Calculated properties

Hg2CdMgSe4 [I-42m, no. 121], +2% biaxial strain in the (110) plane by GGA-PBEsol -> energy relative to the unstrained cell 5.029 meV/atom, mean in-plane stress, positive in tension 1.480 GPa
Sr3Ga2Cu2O5Se2 [I4/mmm], +0.5% uniaxial strain along [100] by r²SCAN -> energy relative to the unstrained cell 0.119 meV/atom, uniaxial stress, positive in tension 0.543 GPa
Ga2Al8P4Sb5As [C2], +2% biaxial strain in the (001) plane, other dimensions held by CHGNet 0.3.0 (machine-learned potential) -> energy relative to the unstrained cell 7.072 meV/atom, mean in-plane stress, positive in tension 2.171 GPa
Ga3Co2Mg2 [C2/m, no. 12], -2% biaxial strain in the (001) plane by PET-OMat-S (machine-learned potential) -> energy relative to the unstrained cell 4.881 meV/atom, mean in-plane stress, positive in tension -2.569 GPa
beta-quartz silica, +1.6% uniaxial strain along [0001] by LDA -> energy relative to the unstrained cell 1.020 meV/atom, uniaxial stress, positive in tension 1.603 GPa
TaSi2 [C2/m], -2% uniaxial strain along [001] by PET-OMAD-S (machine-learned potential) -> energy relative to the unstrained cell 4.304 meV/atom, uniaxial stress, positive in tension -4.208 GPa
CuRhCa3 [P2_1/m, no. 11], +0.8% biaxial strain in the (100) plane by GGA-PBEsol -> energy relative to the unstrained cell 0.568 meV/atom, mean in-plane stress, positive in tension 0.577 GPa
Cu3Sr2O5 [Cmmm, no. 65], +2% biaxial strain in the (010) plane, other dimensions held by MACE-MPA-0 (machine-learned potential) -> energy relative to the unstrained cell 6.788 meV/atom, mean in-plane stress, positive in tension 3.820 GPa
Zr3MoRu2Si3 [Amm2], -1.5% uniaxial strain along [001] by GGA-PBEsol -> energy relative to the unstrained cell 3.282 meV/atom, uniaxial stress, positive in tension -4.208 GPa
In3Ru [P4_2/mnm, no. 136], +0.75% biaxial strain in the (110) plane by GGA-PBEsol -> energy relative to the unstrained cell 1.159 meV/atom, mean in-plane stress, positive in tension 1.307 GPa
1T-titanium disulfide, -2% uniaxial strain along [0001] by r²SCAN+D3(BJ) -> energy relative to the unstrained cell 1.600 meV/atom, uniaxial stress, positive in tension -1.030 GPa
ZnSnSb2 [I-42d], -3% biaxial strain in the (110) plane by GGA-PBEsol -> energy relative to the unstrained cell 16.61 meV/atom, mean in-plane stress, positive in tension -2.886 GPa
Ba2Ge2AsP3 [C2, no. 5], +0.8% uniaxial strain along [001] by PET-OMat-S (machine-learned potential) -> energy relative to the unstrained cell 0.374 meV/atom, uniaxial stress, positive in tension 0.557 GPa
LaBaNaBr6 [P3, no. 143], -1% biaxial strain in the (0001) plane by GGA-PBEsol -> energy relative to the unstrained cell 0.753 meV/atom, mean in-plane stress, positive in tension -0.395 GPa
Ba3ZrTi2O9 [Pmm2], +3% biaxial strain in the (010) plane, other dimensions held by rigid-ion Morse (force field) (remark: doubtful) -> energy relative to the unstrained cell 26.21 meV/atom, mean in-plane stress, positive in tension 9.259 GPa
Pb5HgSe6 [C2/m], +1.5% biaxial strain in the (001) plane, other dimensions held by r²SCAN -> energy relative to the unstrained cell 4.134 meV/atom, mean in-plane stress, positive in tension 1.537 GPa
gamma′-Ni3Al [Pm-3m], +2% biaxial strain in the (001) plane, other dimensions held by PET-OMat-S (machine-learned potential) -> energy relative to the unstrained cell 10.37 meV/atom, mean in-plane stress, positive in tension 7.120 GPa
Cu6CaAs2 [P4/mmm, no. 123], +1.12% shear strain between [110] and [001] by CHGNet 0.3.0 (machine-learned potential) (remark: doubtful: it relaxed to a cell whose proportions differ from the given one's by over 8%) -> energy relative to the unstrained cell 0.225 meV/atom, shear stress 0.349 GPa
D022 Pt3V, +2.4% biaxial strain in the (001) plane by SevenNet-0 (machine-learned potential) -> energy relative to the unstrained cell 9.963 meV/atom, mean in-plane stress, positive in tension 4.154 GPa
Lu2O3 [Cmcm], -3% biaxial strain in the (010) plane, other dimensions held by PET-MAD-S 1.6+D3(BJ) (machine-learned potential) -> energy relative to the unstrained cell 28.55 meV/atom, mean in-plane stress, positive in tension -13.25 GPa
MgCN2 [R-3m], -1.5% biaxial strain in the (11-20) plane, other dimensions held by MACE-MPA-0 (machine-learned potential) -> energy relative to the unstrained cell 5.322 meV/atom, mean in-plane stress, positive in tension -5.042 GPa
Cu2ZnGeTe4 [I-42m], +3.38% shear strain between [001] and [100] by r²SCAN -> energy relative to the unstrained cell 3.522 meV/atom, shear stress 1.192 GPa
Cu3Au-type SnNi3, +2.4% uniaxial strain along [001], other dimensions held by PET-OMat-S (machine-learned potential) -> energy relative to the unstrained cell 5.175 meV/atom, uniaxial stress, positive in tension 5.240 GPa
Ni4Co3 [R3, no. 146], +1.5% shear strain between [1-100] and [0001] by PET-OMat-S (machine-learned potential) -> energy relative to the unstrained cell 0.659 meV/atom, shear stress 1.302 GPa
Fe2Mg2Ge2N [C2/m, no. 12], +1.5% biaxial strain in the (010) plane by PET-MAD-S 1.6 (machine-learned potential) -> energy relative to the unstrained cell 2.431 meV/atom, mean in-plane stress, positive in tension 1.898 GPa
HgSr2AsSb [Cmc2_1, no. 36], -0.5% biaxial strain in the (001) plane by PET-OMAD-S (machine-learned potential) -> energy relative to the unstrained cell 0.393 meV/atom, mean in-plane stress, positive in tension -0.422 GPa
GaAl3SbAs3 [P3m1], +2.4% biaxial strain in the (0001) plane by r²SCAN -> energy relative to the unstrained cell 13.06 meV/atom, mean in-plane stress, positive in tension 3.438 GPa
potassium tetrachloroplumbate(II) [C2/m, no. 12], -1.6% biaxial strain in the (001) plane by r²SCAN -> energy relative to the unstrained cell 1.817 meV/atom, mean in-plane stress, positive in tension -0.480 GPa
NiRu3 [Pmm2, no. 25], +1.5% biaxial strain in the (001) plane by CHGNet 0.3.0 (machine-learned potential) -> energy relative to the unstrained cell 4.653 meV/atom, mean in-plane stress, positive in tension 3.697 GPa
Rh3Co13 [Cmm2], +1% biaxial strain in the (010) plane by SevenNet-0 (machine-learned potential) -> energy relative to the unstrained cell 2.450 meV/atom, mean in-plane stress, positive in tension 3.378 GPa
SrCaIrGaO6 [Cm], -1% uniaxial strain along [001] by SevenNet-l3i5 (machine-learned potential) -> energy relative to the unstrained cell 0.698 meV/atom, uniaxial stress, positive in tension -1.849 GPa
Pb4Sn3Te7 [R3m], -3.6% biaxial strain in the (0001) plane by GGA-PBEsol -> energy relative to the unstrained cell 16.67 meV/atom, mean in-plane stress, positive in tension -2.226 GPa